DFT results

Task: estimate the rev-vdW-DF2 result for W(C₂H₅)F* → WF* + C₂H₅* on W(110).
Answer: breaking W-C bond distance at the TS 2.67 Å, transition-state imaginary-mode wavenumber with immobile slab atoms, sign dropped 159 1/cm, net QTAIM charge on the adsorbate in the transition state -0.43 e and zero-point vibrational energy correction to the forward reaction barrier -0.02 eV

Task: estimate the r2SCAN+rVV10 result for the reaction Al(CH3)2* + H* → AlCH3* + CH4(g) (elimination from an adsorbed fragment; the group's CH3 leaves with the other site's H) at two bonded surface atoms (Al-H and N-Al(CH3)2) on (101̄0) face of AlN, otherwise bare (simulation box cross-sectional area: 1.23 nm2) (remark: the saddle covers only a later part of the step; the surface rearranged as it relaxed).
Answer: outward dipole moment of the cell at the transition state relative to the unreacted surface 0.26 e Å

Q: What does r2SCAN give for rhombohedral CoO₂Pt (space group R3̄m) (delafossite structure, in shear on (0001) along [01-10], other stresses relaxed)?
A: The length of the most stretched Pt–O bond at 0% shear strain is 1.999 Å, the length of the most stretched Pt–O bond at 1.4% shear strain is 1.999 Å, the length of the most stretched Pt–O bond at 3.5% shear strain is 2.000 Å, the length of the most stretched Pt–O bond at 7% shear strain is 2.002 Å, the length of the most stretched Pt–O bond at 10.5% shear strain is 2.007 Å and the length of the most stretched Pt–O bond at 14% shear strain is 2.013 Å.

Q: What does transition-state theory on RPBE with PBEsol's prefactor give for a single Mn atom adsorbed on Pd(111) (remark: the same calculation in r2SCAN+rVV10 missed its lab check on barriers; the slab's magnetism may be an artefact)?
A: The Γ_hop per path in the easiest direction at 25 °C is 3.8e+10 s⁻¹ and the Γ_hop per path in the easiest direction at 100 °C is 8.7e+10 s⁻¹.

Task: estimate the HSE06 result for Li on Zn's site next to Mg on Zn's site in InGaZnO4 (space group P2/m) (Ga and Zn ordered in rows, charge +1, spin 1, about Cs symmetry, nucleus: Zn with 4 O at 1.96 to 2.04 Å, 2.04 Å from the atom with the most spin, mean of 2 alike) (remark: the isotropic part lacks core polarization).
Answer: smallest-magnitude principal value of the ⁶⁷Zn hyperfine tensor -6.20 MHz, middle ⁶⁷Zn A-tensor principal value (ordered by magnitude) -6.36 MHz and ⁶⁷Zn principal hyperfine coupling constant (largest in magnitude) -7.33 MHz

Task: estimate the rev-vdW-DF2//r2SCAN+rVV10 result for the etch step (*N)2(*NH)SiCl + Cl2(g) → (*N)(*NH)SiCl2 + *NCl (Cl2 breaking the Si-N back bond (to *N)) on β-Si₃N₄(0001) (NH₂: 6.0 nm⁻², NH: 6.0 nm⁻²) (simulation box with 1.50 nm² in-plane area) (remark: not checked against measurements).
Answer: E_ads of the reactant (negative if bound) -0.76 eV, reaction energy from separated reactants to product 2.82 eV and E(product) − E(separated reactants) at the best site found 2.36 eV

Task: estimate the HSE06 on r2SCAN geometries result for a Zn atom (bonded to 4 O; 3.79 Å from the defect) at an O vacancy holding one H (charge +1; as H on metal; the missing O was bonded to 1 In, 1 Ga and 2 Zn; nearest metals Zn at 1.9 Å, Zn at 2.0 Å, Ga at 2.4 Å, In at 2.4 Å and Zn at 2.9 Å) in a-InGaZnO (In:Ga:Zn = 1:3:6) (remark: such values missed their lab check; a learned potential made the glass).
Answer: QCC C_Q for Zn-67 24.2 MHz

Q: What does ωB97X-D3(BJ) give for the reactant complex of the gas-phase protolysis W(OH)3Br2 + H2O → W(OH)4Br + HBr (doublet)?
A: The entropy relative to the separated reactants at 298 K and 1 bar is -138.0 J/(mol K), the sum of Hirshfeld atomic charges Σq over the fragment from reactant 1 is -0.20 e and the total spin population on the atoms of the first reactant is 0.98.

Task: estimate the PBEsol ΔSCF on r2SCAN geometries result for the Si(Al)-Hf(Al) associate in rhombohedral AlLaO₃ (charge +2, atom: Hf with 6 O at 2.01 to 2.06 Å, part of the defect) (remark: such values missed their lab check, which had only other elements; the frozen core may make Hf's shifts 10 to 20% too large).
Answer: Hf 4f BE shift referenced to the hafnium-on-aluminum defect with charge +1 0.20 eV

Q: What does r2SCAN give for Zn-substituted SiGe (F-43m, 1.56% Zn occupancy on the Si site, 3.7×10²⁰ cm⁻³) (ordered alloy, neutral dopants in a periodic supercell, undoped r2SCAN lattice parameters, without SOC) (remark: the same calculation in HSE06 missed its lab check)?
A: The calculated bandgap shift upon doping, measured between the host-like band edges is -0.147 eV.

Q: What does rev-vdW-DF2 give for Rh(MeCp)(chd) adsorbed on Rh(111) precovered with 7.6 O per nm² (1.57 nm² cell, chd: 1,3-cyclohexadiene) (remark: this method missed its lab check on clean surfaces; includes a transfer of charge that depends on the cell, and is probably overstated; the layer has a lower arrangement that the search missed; the search may have missed a lower arrangement of the layer)?
A: The adsorption energy (negative values indicate binding) is -1.16 eV.

Task: estimate the harmonic transition-state theory on rev-vdW-DF2 result for the reaction Zr(CH3)2Cp2* → Zr(CH3)2(Cp)* + (Cp)* on Al-terminated D023-ZrAl3(110) (remark: this method missed its lab check on barriers; the barrier may be far too high, as the path may not begin at the reactant's lowest pose; the saddle is mainly another motion than the bond's breaking).
Answer: 200 °C forward rate constant, log10(k/s⁻¹) -0.4, 300 °C forward rate constant, log10(k/s⁻¹) 1.9, 400 °C forward rate constant, log10(k/s⁻¹) 3.5, lg(k_rev/s⁻¹) at 300 °C, site-normalised, unit coverages -5.8 and base-10 logarithm of the reactive sticking coefficient at 300 °C -10.3

Q: What does r2SCAN give for the Rh(Be) defect in wurtzite BeO (space group P6₃mc)?
A: The r_min(Rh–O), charge state q = +3 is 1.82 Å, the displacement of Rh from the lattice site in charge state +3 is 0.27 Å, the r_min(Rh–O), charge state q = +2 is 1.87 Å, the displacement of Rh from the lattice site in charge state +2 is 0.29 Å, the r_min(Rh–O), charge state q = +1 is 1.96 Å and the displacement of Rh from the lattice site in charge state +1 is 0.25 Å.

Q: What does r2SCAN give for an added O atom (bonded to 1 Hf at 2.04 Å and 3 Ti at 2.13 to 2.15 Å; 1.2 Å outside the electrode's outer plane that the polarization points towards) at interstitial O (1.2 Å outside the electrode's outer plane that the polarization points towards) in a stack of TiN(111)/Hf₀.₅Zr₀.₅O₂ (orthorhombic)/TiN(111) + 5.6 O/nm² (remark: one small model of the interface; the oxide has a head-to-head domain wall; includes a wider rearrangement of the stack; atoms move off their sites)?
A: The topological (Bader) charge of O in the ground state is -1.39 e.

Q: What does r2SCAN give for chromium diffusion by exchange with a vacancy in trigonal CTa₂ (space group P3̄m1) (substituting for Ta, as a complex with a vacant Ta site)?
A: The QTAIM (Bader) net atomic charge of Cr at the saddle point is 0.63 e, the m_Cr at the TS is 1.65 Bohr magnetons, the relaxation volume ΔV_rel at the transition state is -4.2 Å^3, the shortest Cr–C separation in the transition-state geometry is 2.03 Å and the shortest Cr–Ta separation in the transition-state geometry is 2.49 Å.

Task: estimate the r2SCAN-D4//ωB97X-D3(BJ) result for an intermediate in the gas-phase exchange of ligands between NiCl₂ and Ga(CH₃)₃ to give Ni(CH₃)Cl and Ga(CH₃)₂Cl (triplet state, old and new bonds both present) (remark: not checked against measurements).
Answer: H(298 K) − ΣH(free reactants, 298 K) -99.9 kJ mol⁻¹

Task: estimate the r2SCAN result for a Ga atom (bonded to 4 O; 2.63 Å from the defect) at an O vacancy holding two H (charge +2; as one H on metal and a hydroxyl; the missing O was bonded to 4 Zn; nearest metals Zn at 1.8 Å, Zn at 1.9 Å, Zn at 2.1 Å, Zn at 2.4 Å and Zn at 3.4 Å) in amorphous Ga-Zn oxide (Ga:Zn = 1:2) (remark: not checked against measurements; a learned potential made the glass; without the cell's charged background, about 0.2 eV higher per unit of positive charge; with the core hole its sign may differ).
Answer: Ga 1s BE shift (initial state only) vs. mean Ga BE of the defect-free film 0.10 eV and ΔEB(Ga 1s, initial state) with respect to the same site in the defect-free cell -0.01 eV

Task: estimate the HSE06 (partly with r2SCAN force constants) + T-matrix and Boltzmann transport result for the C(O) defect in B4 OZn (off-site C (C_i-vacancy-like), q = +3, spin moment 1 μB per defect, n_def = 1×10²⁰ cm⁻³, carrier scattering not included) (remark: the same calculation in r2SCAN missed its lab check on dopants that give free carriers; leaves out scattering by the defect's spin or reorientation; rough, as an atom is too loosely held to be harmonic).
Answer: average mass-only phonon-defect scattering rate at 1.5 THz 0.0025 ns⁻¹, average mass-only phonon-defect scattering rate at 2 THz 0.0075 ns⁻¹, average mass-only phonon-defect scattering rate at 3 THz 0.056 ns⁻¹ and average mass-only phonon-defect scattering rate at 4 THz 0.062 ns⁻¹

Task: estimate the HSE06 result for oxygen interstitial close to the amorphous HfO₂/amorphous InGaZn₄O₇ interface (depth of 1.0 Å in amorphous InGaZn₄O₇ from interface 2, 2 O neighbor(s) in charge state +2, 2 Hf and 1 Zn neighbor(s) in charge state -2) (remark: one site in one model; the defect moves or rebonds away from this site).
Answer: integrated spin density in charge state 0 0.00 Bohr magnetons, closest-neighbor bond length of the O atom, to Zn, charge state 0 1.967 Å and intrinsic atomic orbital (IAO) partial charge of O in charge state 0 -1.08 e

Task: estimate the PBEsol on HSE06 geometries result for interstitial H (charge -1; 8.9 Å into the Si0.75Ge0.25 from the interface; nearest its centre are H at 0.0 Å, Si at 1.7 Å and Si at 2.4 Å) in a stack of SiO₂ on strained Si₀.₇₅Ge₀.₂₅(001) lattice-matched in plane to Si (remark: atoms' shifts narrowly missed their lab check; one small model of the interface; the alloy is an ordered stand-in).
Answer: defect-induced Si 2p BE shift without final-state effects (mean of 2 atoms 2.9 Å from the defect center) -0.24 eV, initial-state contribution to the defect-induced Ge 2p binding-energy shift of an atom 4.2 Å from the defect's center -0.58 eV, defect-induced Si 2p BE shift without final-state effects (mean of 2 atoms 4.3 Å from the defect center) -0.24 eV and defect-induced Ge 2p BE shift without final-state effects (mean of 3 atoms 4.5 Å from the defect center) -0.22 eV

Task: estimate the HSE06 on r2SCAN+rVV10 geometries result for AbC BaC-stacked HfSSe on HfSe₂, with HfSSe ordered Se-Hf-S from the bottom (stacking written from the bottom layer up, anion sites capitalized, lattice mismatch fully accommodated by strain) (remark: not checked against measurements).
Answer: valence-band maximum (VBM) at Γ vs. vacuum above the slab -5.992 eV, layer 1 character of the valence-band maximum (bottom layer = 1) 99 %, layer 2 character of the valence-band maximum (bottom layer = 1) 1 %, M-point conduction-band minimum (CBM) measured from the upper-surface vacuum level -4.840 eV, proportion of the conduction-band-edge state localised in layer 1 from the bottom 93 % and proportion of the conduction-band-edge state localised in layer 2 from the bottom 7 %

Task: estimate the ωB97M-V/SMD//B3LYP-D4 with no outer waters result for aqueous [Pb(C2H4NO2)(OH)(H2O)] (distorted seesaw, singlet, ligand bound by 1 amine N and 1 carboxyl O; ligand, in any protonation state: glycinate).
Answer: intrinsic atomic orbital partial charge on lead 1.20 e, IAO charge on the glycinate ligand -0.61 e, OH2 ligand group charge from intrinsic atomic orbital analysis 0.08 e, IAO charge on the hydroxide ligand -0.67 e and max q_IAO(H) 0.420 e

Q: What does PBEsol ΔSCF on r2SCAN+rVV10 geometries give for an F atom (in a molecule with no bond to the surface; bonded to C; one of 3 alike) of intact adsorbed CF3COOH on (OH + H)/Si(100)-(2×1) (one pair per dimer, all OH on one side of the row) (adsorbed at a surface density of 0.85 × 10¹⁴ per cm²) (remark: not checked against measurements; the surface is metastable, as it has a lower form; at best metastable, as a reacted form is lower)?
A: The F 1s core-level shift (CLS) from the line of F bound to C in gas-phase CF₃COOH is -1.46 eV.

Task: estimate the RPBE//r2SCAN+rVV10 result for the ligand transfer F* + TiCl4 → Cl* + TiFCl3, which hands Cl to a top La atom (originally bonded to 9 F; already with 2 Cl in place of as many F) on LaF3(0001) (1.33 nm² cell) (remark: not checked against measurements; other bonds change too).
Answer: reaction energy from the separated reactants to the separated products -0.09 eV, reaction energy before product desorption, relative to the separated reactants 0.02 eV and E_des of the gaseous product -0.10 eV